{"formula": "fluorinated rutile SnO₂ (110) facet with 9.3 × 10¹⁴ F atoms/cm²", "case": "reaction Sn* + 4 F* + HBr(g) → Sn vacancy + SnF3Br(g) + HF(g) at a top Sn atom (originally bonded to 5 O and 1 F), surface unit cell of 1.29 nm²", "xc": "HSE06-D3(BJ)//r2SCAN+rVV10", "remark": "r2SCAN+rVV10 missed its lab check on which materials etch; sensitive to the slab's thickness", "overall reaction energy per atom removed [eV]": 5.03}
{"formula": "solid Fe₂O₃", "sg": "R-3c", "case": "etch reaction 1/2 Fe2O3(s) + 3 CH3OH(g) → Fe(OCH3)3(g) + 1.5 H2O(g)", "xc": "RPBE//r2SCAN+rVV10", "remark": "only r2SCAN+rVV10 has a lab check's verdict", "overall reaction energy per atom removed [eV]": 0.99}
{"formula": "amorphous HfF₄ model", "case": "reaction Hf* + 4 F* + 4 Ga(NMe2)3(g) → Hf vacancy + Hf(NMe2)4(g) + 4 GaF(NMe2)2(g) at a top Hf atom (originally bonded to 6 F), surface unit cell of 1.39 nm²", "xc": "r2SCAN+rVV10", "remark": "this method missed its lab check on which materials etch; one site of one small amorphous model", "overall reaction energy per atom removed [eV]": 4.83}
{"formula": "(001) surface of CuCl₂", "case": "reaction Cu* + 2 Cl* + 2 CH3SH(g) → Cu vacancy + Cu(SCH3)2(g) + 2 HCl(g) at a top Cu atom (originally bonded to 4 Cl), surface unit cell of 1.67 nm²", "xc": "rev-vdW-DF2//r2SCAN+rVV10", "remark": "r2SCAN+rVV10 missed its lab check on which materials etch; a lower magnetic state may exist; its electronic state is in doubt", "overall reaction energy per atom removed [eV]": 2.70}